a bilayer of GaSe-type GaInS2 (S-In-Ga-S from the bottom) on HfSe2 sliding from AbC AccA to AbC BaaB stacking, sites lettered from the bottom, anions in capitals, strained to a common lattice | DFT-LDA (remark: not checked against measurements; the LDA lacks long-range dispersion) | interlayer binding energy (in AbC AccA stacking): 11.28 meV/Å²
a 6-layer stack of MoS2 in AbA BcB CaC BcB CaC AbA stacking, sites lettered from the bottom, anions in capitals | r2SCAN+rVV10 (remark: not checked against measurements) | layer-layer binding energy per vdW interface: 22.18 meV/Å^2
bilayer of ZrSSe (Se-Zr-S from the bottom) on ZrSSe (S-Zr-Se from the bottom) sliding from AbC AcB to AbC BaC stacking, stacking sequence read from the bottom up, capital letters denote anions | optB86b-vdW (remark: not checked against measurements; sensitive to the choice of valence shells) | binding energy between the layers: 21.61 meV/Å^2 | barrier to relative in-plane translation of the layers: 13.84 meV per unit cell | sliding energy barrier per unit area: 1.162 meV/Å^2 | interlayer shear strength: 273 MPa
few-layer WSe2 (N = 3) in the AbA CaC AbA configuration, stacking sequence read from the bottom up, capital letters denote anions | rev-vdW-DF2 (remark: not checked against measurements; sensitive to the choice of valence shells) | layer-layer binding energy per vdW interface: 22.38 meV/Å^2
bilayer of BiTeCl (Cl-Bi-Te from the bottom) on BiTeCl (Te-Bi-Cl from the bottom) sliding from AbC AcB to AbC BaC stacking, stacking sequence read from the bottom up, capital letters denote anions | DFT-LDA (remark: not checked against measurements; the LDA lacks long-range dispersion) | binding energy between the layers: 8.01 meV/Å^2
van der Waals heterostructure of monolayer SnSe2 on polar monolayer Al2Se3 (α-In2Se3 structure), 1×1 SnSe2 on the tetrahedral side of a 1×1 polar layer strained to match, P toward SnSe2 | rev-vdW-DF2 (remark: not checked against measurements; rough, as the gap is nearly or fully closed; sensitive to the choice of valence shells) | binding energy between the layers: 17.22 meV/Å^2 | interlayer gap Δz between the interfacial atomic planes: 3.110 angstrom
parallel-oriented bilayer of GaSe-type InTe sliding with AbbA BccB as the initial and AbbA CaaC as the final stacking, stacking sequence read from the bottom up, capital letters denote anions | rev-vdW-DF2 (remark: not checked against measurements; sensitive to the choice of valence shells) | binding energy between the layers: 15.55 meV/Å^2 | barrier to relative in-plane translation of the layers: 25.04 meV per unit cell | sliding energy barrier per unit area: 1.547 meV/Å^2 | interlayer shear strength: 313 MPa
antiparallel CdI2-type CaCl2 bilayer sliding from AbC AcB to AbC BaC stacking, stacking sequence read from the bottom up, capital letters denote anions | rev-vdW-DF2 (remark: not checked against measurements; this method probably binds layers somewhat too strongly) | binding energy between the layers: 9.95 meV/Å^2 | barrier to relative in-plane translation of the layers: 15.52 meV per unit cell | sliding energy barrier per unit area: 1.079 meV/Å^2
two MoSSe layers sliding from AbA BcB to AbA CaC stacking, the top one S-Mo-Se and the bottom one Se-Mo-S from below, εxx = εyy = +4%, atomic planes listed from the bottom, A/B/C for anions and a/b/c for cations | optB86b-vdW (remark: not checked against measurements; sensitive to the choice of valence shells) | binding energy between the layers: 24.82 meV/Å^2 | barrier to relative in-plane translation of the layers: 19.11 meV per unit cell | sliding energy barrier per unit area: 1.961 meV/Å^2 | interlayer shear strength: 513 MPa
antiparallel bilayer of GaSe-type AlSe on GaSe sliding from AbbA BaaB to AbbA CbbC stacking, anion positions in capital letters, lowest plane first, strained to remove the lattice mismatch | optB86b-vdW (remark: not checked against measurements; sensitive to the choice of valence shells) | interlayer binding energy (in AbbA CbbC stacking): 18.70 meV/Å² | interlayer sliding barrier from the AbbA CbbC stacking: 13.97 meV per unit cell | sliding barrier per area (out of AbbA CbbC stacking): 1.140 meV/Å² | ΔEs per unit cell, starting from AbbA BaaB stacking: 12.98 meV per unit cell | peak interlayer shear stress (out of AbbA CbbC stacking): 269 MPa
a bilayer of α-In2Se3-type In2S3 (fourfold side down) sliding from AbBcA BcCaB to AbBcA CaAbC stacking, sites lettered from the bottom, anions in capitals | rev-vdW-DF2 (remark: not checked against measurements; rough, as the gap is nearly or fully closed; a layer's own planes slip at some shifts, so it may keep its form only by symmetry; this method probably binds layers somewhat too strongly) | interlayer binding energy (in AbBcA BcCaB stacking): 16.59 meV/Å²
a bilayer of GaSe-type Ga2SSe (Se-Ga-Ga-S from the bottom) on GaSe sliding from AbbA BaaB to AbbA CbbC stacking, sites lettered from the bottom, anions in capitals, strained to a common lattice | optB86b-vdW (remark: not checked against measurements; sensitive to the choice of valence shells) | interlayer binding energy (in AbbA BaaB stacking): 18.76 meV/Å² | ΔEs per unit cell, starting from AbbA BaaB stacking: 13.44 meV per unit cell | sliding barrier per area (out of AbbA BaaB stacking): 1.118 meV/Å² | interlayer sliding barrier from the AbbA CbbC stacking: 13.43 meV per unit cell | peak interlayer shear stress (out of AbbA BaaB stacking): 254 MPa
bilayer of HfSSe (S-Hf-Se from the bottom) on GaSe sliding from AbbA BaC to AbbA CbA stacking, anion positions in capital letters, lowest plane first, strained to remove the lattice mismatch | optB86b-vdW (remark: not checked against measurements; sensitive to the choice of valence shells) | interlayer binding energy (in AbbA CbA stacking): 20.18 meV/Å² | sliding energy barrier out of the AbbA CbA stacking: 20.79 meV per unit cell | sliding barrier per area (out of AbbA CbA stacking): 1.734 meV/Å² | Eb for sliding from AbbA BaC stacking: 7.76 meV per unit cell | peak interlayer shear stress (out of AbbA CbA stacking): 361 MPa
a bilayer of BiTeI (I-Bi-Te from the bottom) on BiTeI (Te-Bi-I from the bottom) sliding from AbC AcB to AbC BaC stacking, sites lettered from the bottom, anions in capitals | DFT-LDA (remark: not checked against measurements; the LDA lacks long-range dispersion) | binding energy between the layers: 9.53 meV/Å^2
bilayer of SnSSe (Se-Sn-S from the bottom) on GaSe sliding from AbbA BaC to AbbA CbA stacking, anion positions in capital letters, lowest plane first, strained to remove the lattice mismatch | optB86b-vdW (remark: not checked against measurements; sensitive to the choice of valence shells) | interlayer binding energy (in AbbA CbA stacking): 19.67 meV/Å² | sliding energy barrier out of the AbbA CbA stacking: 17.93 meV per unit cell | sliding barrier per area (out of AbbA CbA stacking): 1.462 meV/Å² | Eb for sliding from AbbA BaC stacking: 14.07 meV per unit cell | peak interlayer shear stress (out of AbbA CbA stacking): 329 MPa
bilayer of GaSe-type Ga2SSe (S-Ga-Ga-Se from the bottom) on ZrS2 sliding from AbC AbbA to AbC BccB stacking, anion positions in capital letters, lowest plane first, strained to remove the lattice mismatch | DFT-LDA (remark: not checked against measurements; the LDA lacks long-range dispersion) | interlayer binding energy (in AbC AbbA stacking): 11.26 meV/Å²